DFT results

According to r2SCAN with semicore states, an O atom (bonded to 2 Ga and 1 Zn at 1.87 to 1.91 Å) in low-density amorphous InGaZnO<sub>4</sub> (4.75 g/cm³) (defect-free, quenched sample 5) (remark: such values missed their lab check; a learned potential made the glass) has a quadrupole coupling C_Q of ¹⁷O of 5.89 MHz.